DFT-PBE run on Ga2AlSb3 (I-4m2) finished: calculated bandgap energy = 0.2 eV
PW91 run on ordered BaSe0.5S0.5 (P4/mmm) finished: calculated bandgap energy = 2.0 eV